Calculated properties

Formula & Space group & Case & Functional & Remark & Result \\
\hline
ZrPbGeSiO$_{8}$ & P2, no. 3 & - & PBEsol & - & mean distance from the Zr site to its 6 nearest neighbours 2.065 Å \\
Sc$_{2}$Mn$_{12}$P$_{7}$ & P$\bar{6}$, no. 174 & - & PBE & - & volume 12.3 Å³ per atom \\
ordered Cd$_{0.75}$Zn$_{0.25}$S & Pm, no. 6 & - & r²SCAN & - & volume 23.9 Å³ per atom \\
MoVS4 & P-3m1 & +0.5% uniaxial strain along [1-100] & PBE+D3(BJ) & - & mean transverse strain -0.095 % \\
AgCuAl$_{2}$ & Cm, no. 8 & - & vdW-DF & - & volume 16.3 Å³ per atom \\
CdMnS2 & Cm & - & HSE06 & - & net moment 0.00 μB per atom \\
calcium carbonate & Pnma, no. 62 & +1.6% (001) biaxial strain, out-of-plane dimension fixed & LDA & - & mean electron mass 1.30 electron masses \\
BaCaSn2O6 & P4/mmm & - & PBEsol & doubtful & hole mass (harmonic mean over directions) 1.038 m_e \\